Calculated properties

amorphous In-Ga-Zn oxide (In:Ga:Zn = 2:1:3), Zn atom (bonded to 4 O; 2.39 Å from the defect) at an O vacancy (charge 0; the missing O was bonded to 1 In, 1 Ga and 2 Zn; nearest metals Zn at 1.7 Å, In at 1.7 Å, Ga at 2.0 Å, Zn at 2.4 Å and Zn at 3.5 Å) / r2SCAN meta-GGA (remark: not checked against measurements; a learned potential made the glass; it may ionize in a larger cell; includes a lasting rearrangement of the glass; with the core hole its sign may differ) / initial-state Zn 1s binding-energy shift (relative to its element's mean in the defect-free film): -0.02 eV / initial-state Zn 1s binding-energy shift (relative to the same atom without the defect): 0.01 eV
underdense amorphous InGaZnO<sub>4</sub> of density 4.75 g/cm³, Zn atom (bonded to 4 O; 3.76 Å from the defect) at an O vacancy (charge 0; the missing O was bonded to 2 In and 1 Ga; nearest metals Ga at 1.4 Å, In at 1.7 Å, In at 2.3 Å, Ga at 3.3 Å and Zn at 3.8 Å) / r2SCAN meta-GGA (remark: not checked against measurements; a learned potential made the glass; with the core hole its sign may differ) / initial-state Zn 1s binding-energy shift (relative to its element's mean in the defect-free film): 0.56 eV / initial-state Zn 1s binding-energy shift (relative to the same atom without the defect): 0.15 eV
amorphous In-Zn oxide (In:Zn = 1:3), Zn atom (bonded to 3 O and 1 H; to 4 O without the defect; 1.72 Å from the defect) at an O vacancy holding one H (charge -1; as H on metal; the missing O was bonded to 1 In and 3 Zn; nearest metals Zn at 2.0 Å, Zn at 2.1 Å, Zn at 2.4 Å, In at 2.5 Å and Zn at 3.1 Å) / r2SCAN meta-GGA (remark: not checked against measurements; a learned potential made the glass; it may ionize in a larger cell; metals trap two of the electrons, and in HSE06 such forms are almost never as stable as charge +1; includes a lasting rearrangement of the glass; without the cell's charged background, about 0.2 eV higher per unit of positive charge; with the core hole its sign may differ) / initial-state Zn 1s binding-energy shift (relative to its element's mean in the defect-free film): 0.52 eV / initial-state Zn 1s binding-energy shift (relative to the same atom without the defect): 0.39 eV
amorphous multicomponent oxide with In, Ga and Zn cations in a mole ratio of 4:2:3, Zn atom (bonded to 4 O; 3.94 Å from the defect) at an O vacancy (charge 0; the missing O was bonded to 2 In and 2 Ga; nearest metals Ga at 1.5 Å, Ga at 1.9 Å, In at 2.4 Å, In at 2.5 Å and Zn at 3.5 Å) / r2SCAN meta-GGA (remark: not checked against measurements; a learned potential made the glass; it may ionize in a larger cell; with the core hole its sign may differ) / initial-state Zn 1s binding-energy shift (relative to its element's mean in the defect-free film): -0.02 eV / initial-state Zn 1s binding-energy shift (relative to the same atom without the defect): 0.15 eV
amorphous indium zinc oxide with an atomic In:Zn ratio of 1:1, Zn atom (bonded to 4 O; 3.01 Å from the defect) at interstitial H (charge +1; as a hydroxyl; nearest metals Zn at 2.5 Å, Zn at 2.6 Å, Zn at 2.6 Å, Zn at 2.7 Å and Zn at 2.7 Å) / r2SCAN meta-GGA (remark: not checked against measurements; a learned potential made the glass; the structure isn't a minimum in HSE06; includes a lasting rearrangement of the glass; without the cell's charged background, about 0.2 eV higher per unit of positive charge; with the core hole its sign may differ) / initial-state Zn 1s binding-energy shift (relative to its element's mean in the defect-free film): -0.09 eV / initial-state Zn 1s binding-energy shift (relative to the same atom without the defect): 0.30 eV
amorphous multicomponent oxide with In, Ga and Zn cations in a mole ratio of 1:1:2, Zn atom (bonded to 4 O; 3.94 Å from the defect) at interstitial H (charge -1; as H on metal; nearest metals In at 1.8 Å, In at 1.9 Å, Zn at 2.2 Å, Zn at 2.9 Å and Zn at 3.2 Å) / r2SCAN meta-GGA (remark: not checked against measurements; a learned potential made the glass; usually not the lowest form at this charge; includes a lasting rearrangement of the glass; without the cell's charged background, about 0.2 eV higher per unit of positive charge; with the core hole its sign may differ) / initial-state Zn 1s binding-energy shift (relative to its element's mean in the defect-free film): -0.20 eV / initial-state Zn 1s binding-energy shift (relative to the same atom without the defect): -0.15 eV
amorphous In-Zn oxide (In:Zn = 1:5), Zn atom (bonded to 5 O; 3.56 Å from the defect) at an O vacancy holding two H (charge 0; as two H on metals; the missing O was bonded to 1 In and 3 Zn; nearest metals Zn at 2.0 Å, Zn at 2.1 Å, In at 2.4 Å, Zn at 2.6 Å and Zn at 2.6 Å) / r2SCAN meta-GGA (remark: not checked against measurements; a learned potential made the glass; with the core hole its sign may differ) / initial-state Zn 1s binding-energy shift (relative to its element's mean in the defect-free film): -0.49 eV / initial-state Zn 1s binding-energy shift (relative to the same atom without the defect): -0.07 eV
amorphous multicomponent oxide with In, Ga and Zn cations in a mole ratio of 5:1:6, Zn atom (bonded to 5 O; to 4 O without the defect; 3.72 Å from the defect) at an O vacancy holding one H (charge -1; as H on metal; the missing O was bonded to 4 In; nearest metals In at 1.7 Å, In at 2.2 Å, In at 2.3 Å, In at 2.6 Å and In at 3.7 Å) / r2SCAN meta-GGA (remark: not checked against measurements; a learned potential made the glass; it may ionize in a larger cell; metals trap two of the electrons, and in HSE06 such forms are almost never as stable as charge +1; without the cell's charged background, about 0.2 eV higher per unit of positive charge; with the core hole its sign may differ) / initial-state Zn 1s binding-energy shift (relative to its element's mean in the defect-free film): 0.03 eV / initial-state Zn 1s binding-energy shift (relative to the same atom without the defect): -0.06 eV
amorphous In-Ga-Zn oxide (In:Ga:Zn = 1:2:1), Zn atom (bonded to 5 O; 2.72 Å from the defect) at interstitial H (charge +1; as a hydroxyl; nearest metals Ga at 2.3 Å, Zn at 2.4 Å, Ga at 2.5 Å, Zn at 2.7 Å and Ga at 2.9 Å) / r2SCAN meta-GGA (remark: not checked against measurements; a learned potential made the glass; without the cell's charged background, about 0.2 eV higher per unit of positive charge; with the core hole its sign may differ) / initial-state Zn 1s binding-energy shift (relative to its element's mean in the defect-free film): -0.17 eV / initial-state Zn 1s binding-energy shift (relative to the same atom without the defect): 0.39 eV
amorphous gallium zinc oxide with an atomic Ga:Zn ratio of 1:5, Zn atom (bonded to 4 O; 3.59 Å from the defect) at an O vacancy (charge +2; the missing O was bonded to 1 Ga and 3 Zn; nearest metals Zn at 2.1 Å, Zn at 2.2 Å, Zn at 2.3 Å, Ga at 2.4 Å and Zn at 3.5 Å) / r2SCAN meta-GGA (remark: not checked against measurements; a learned potential made the glass; includes a lasting rearrangement of the glass; without the cell's charged background, about 0.2 eV higher per unit of positive charge; with the core hole its sign may differ) / initial-state Zn 1s binding-energy shift (relative to its element's mean in the defect-free film): -0.11 eV / initial-state Zn 1s binding-energy shift (relative to the same atom without the defect): 0.19 eV
amorphous multicomponent oxide with In, Ga and Zn cations in a mole ratio of 2:1:1, Zn atom (bonded to 4 O; 2.95 Å from the defect) at interstitial H (charge +1; as a hydroxyl; nearest metals Ga at 2.4 Å, In at 2.7 Å, In at 2.8 Å, Ga at 2.9 Å and Zn at 3.0 Å) / r2SCAN meta-GGA (remark: not checked against measurements; a learned potential made the glass; without the cell's charged background, about 0.2 eV higher per unit of positive charge; with the core hole its sign may differ) / initial-state Zn 1s binding-energy shift (relative to its element's mean in the defect-free film): 0.26 eV / initial-state Zn 1s binding-energy shift (relative to the same atom without the defect): 0.05 eV
amorphous multicomponent oxide with In, Ga and Zn cations in a mole ratio of 1:3:2, Zn atom (bonded to 4 O; to 5 O without the defect; 2.28 Å from the defect) at an O vacancy (charge 0; the missing O was bonded to 1 In, 1 Ga and 2 Zn; nearest metals Ga at 1.5 Å, Zn at 1.5 Å, Zn at 2.3 Å, In at 2.7 Å and Ga at 3.4 Å) / r2SCAN meta-GGA (remark: not checked against measurements; a learned potential made the glass; with the core hole its sign may differ) / initial-state Zn 1s binding-energy shift (relative to its element's mean in the defect-free film): 0.47 eV / initial-state Zn 1s binding-energy shift (relative to the same atom without the defect): 0.56 eV
amorphous multicomponent oxide with In, Ga and Zn cations in a mole ratio of 1:1:4, Zn atom (bonded to 4 O; 3.34 Å from the defect) at an O vacancy (charge 0; the missing O was bonded to 4 Zn; nearest metals Zn at 1.5 Å, Zn at 1.8 Å, Zn at 1.9 Å, Zn at 3.2 Å and Zn at 3.3 Å) / r2SCAN meta-GGA (remark: not checked against measurements; a learned potential made the glass; with the core hole its sign may differ) / initial-state Zn 1s binding-energy shift (relative to its element's mean in the defect-free film): 0.13 eV / initial-state Zn 1s binding-energy shift (relative to the same atom without the defect): 0.03 eV
amorphous In-Ga-Zn oxide (In:Ga:Zn = 2:1:2), Zn atom (bonded to 4 O; to 5 O without the defect; 2.23 Å from the defect) at an O vacancy (charge 0; the missing O was bonded to 2 In and 2 Zn; nearest metals Zn at 1.8 Å, In at 1.9 Å, Zn at 2.2 Å, In at 2.5 Å and In at 2.9 Å) / r2SCAN meta-GGA (remark: not checked against measurements; a learned potential made the glass; it may ionize in a larger cell; with the core hole its sign may differ) / initial-state Zn 1s binding-energy shift (relative to its element's mean in the defect-free film): 0.27 eV / initial-state Zn 1s binding-energy shift (relative to the same atom without the defect): 0.52 eV
amorphous multicomponent oxide with In, Ga and Zn cations in a mole ratio of 5:1:3, Zn atom (bonded to 4 O; 2.26 Å from the defect) at interstitial H (charge -1; as a hydroxyl; nearest metals Zn at 2.3 Å, Zn at 2.6 Å, Zn at 2.6 Å, In at 2.7 Å and Ga at 3.0 Å) / r2SCAN meta-GGA (remark: not checked against measurements; a learned potential made the glass; it may ionize in a larger cell; metals trap two of the electrons, and in HSE06 such forms are almost never as stable as charge +1; without the cell's charged background, about 0.2 eV higher per unit of positive charge; with the core hole its sign may differ) / initial-state Zn 1s binding-energy shift (relative to its element's mean in the defect-free film): 0.32 eV / initial-state Zn 1s binding-energy shift (relative to the same atom without the defect): 0.32 eV
amorphous multicomponent oxide with In, Ga and Zn cations in a mole ratio of 1:4:1, Zn atom (bonded to 4 O; 2.50 Å from the defect) at an O vacancy holding one H (charge -1; as H on metal; the missing O was bonded to 1 In and 2 Ga; nearest metals Ga at 1.4 Å, In at 1.9 Å, Ga at 2.1 Å, In at 3.4 Å and Ga at 3.5 Å) / r2SCAN meta-GGA (remark: not checked against measurements; a learned potential made the glass; metals trap two of the electrons, and in HSE06 such forms are almost never as stable as charge +1; without the cell's charged background, about 0.2 eV higher per unit of positive charge; with the core hole its sign may differ) / initial-state Zn 1s binding-energy shift (relative to its element's mean in the defect-free film): 0.35 eV / initial-state Zn 1s binding-energy shift (relative to the same atom without the defect): -0.04 eV
amorphous multicomponent oxide with In, Ga and Zn cations in a mole ratio of 3:1:2, Zn atom (neighbours O at 1.95, 1.96, 2.00 and 2.08 Å; nearest metal Zn at 2.97 Å; 2.32 Å from the defect) at interstitial H (charge +1; as a hydroxyl; nearest metals Zn at 2.3 Å, Zn at 2.3 Å, In at 2.6 Å, In at 2.9 Å and In at 3.0 Å) / r2SCAN meta-GGA (remark: not checked against measurements; a learned potential made the glass; without the cell's charged background, about 0.2 eV higher per unit of positive charge; with the core hole its sign may differ) / initial-state Zn 1s binding-energy shift (relative to its element's mean in the defect-free film): 0.45 eV / initial-state Zn 1s binding-energy shift (relative to the same atom without the defect): 0.43 eV
amorphous multicomponent oxide with In, Ga and Zn cations in a mole ratio of 4:1:1, Zn atom (bonded to 4 O; to 5 O without the defect; 2.59 Å from the defect) at an O vacancy (charge +2; the missing O was bonded to 3 In and 1 Zn; nearest metals In at 2.4 Å, In at 2.6 Å, Zn at 2.6 Å, In at 2.7 Å and In at 3.3 Å) / r2SCAN meta-GGA (remark: not checked against measurements; a learned potential made the glass; without the cell's charged background, about 0.2 eV higher per unit of positive charge; with the core hole its sign may differ) / initial-state Zn 1s binding-energy shift (relative to its element's mean in the defect-free film): 0.65 eV / initial-state Zn 1s binding-energy shift (relative to the same atom without the defect): 0.13 eV
amorphous multicomponent oxide with In, Ga and Zn cations in a mole ratio of 1:3:6, Zn atom (bonded to 5 O; 3.66 Å from the defect) at interstitial H (charge -1; as H on metal; nearest metals Zn at 1.6 Å, Zn at 1.7 Å, Ga at 2.3 Å, Zn at 2.8 Å and In at 3.1 Å) / r2SCAN meta-GGA (remark: not checked against measurements; a learned potential made the glass; usually not the lowest form at this charge; without the cell's charged background, about 0.2 eV higher per unit of positive charge; with the core hole its sign may differ) / initial-state Zn 1s binding-energy shift (relative to its element's mean in the defect-free film): -0.32 eV / initial-state Zn 1s binding-energy shift (relative to the same atom without the defect): -0.04 eV
amorphous In-Ga-Zn oxide (In:Ga:Zn = 2:3:1), Zn atom (bonded to 5 O; 3.02 Å from the defect) at an O vacancy holding one H (charge +1; as H on metal; the missing O was bonded to 1 In, 2 Ga and 1 Zn; nearest metals Ga at 2.0 Å, Ga at 2.2 Å, Zn at 2.2 Å, In at 2.6 Å and Ga at 2.9 Å) / r2SCAN meta-GGA (remark: not checked against measurements; a learned potential made the glass; includes a lasting rearrangement of the glass; without the cell's charged background, about 0.2 eV higher per unit of positive charge; with the core hole its sign may differ) / initial-state Zn 1s binding-energy shift (relative to its element's mean in the defect-free film): 0.49 eV / initial-state Zn 1s binding-energy shift (relative to the same atom without the defect): -0.10 eV